Simulation summary

With r²SCAN+D3(BJ), we obtain for AgNO2 (Imm2) (+2.4% uniaxial strain along [100]) a lowest Γ-point phonon frequency excluding acoustic modes (imaginary reported as negative) of 41.62 1/cm.
With rev-vdW-DF2, we obtain for Ge2Sc2Te5 (P3m1, No. 156) a volume per atom of 28.7 Å3/atom.